| Compound | Space group | System | Theory | Result |
|---|---|---|---|---|
| rhombohedral NaZr2AsTe2 | R-3m | point defect Hf_Zr, 1 in 8 | r²SCAN | unit-cell edge length a 4.018 Å; lattice parameter c 32.46 Å; mean distance between the dopant and its 6 nearest neighbours 2.815 Å; relative change in volume per atom -0.247 % |
| chalcopyrite ZnSiAs2 | - | vanadium incorporated on the Si sublattice, 1 in 8 | r²SCAN | unit-cell edge length a 5.606 Å; lattice parameter c 10.99 Å; mean distance between the dopant and its 4 nearest neighbours 2.402 Å; relative change in volume per atom 0.572 % |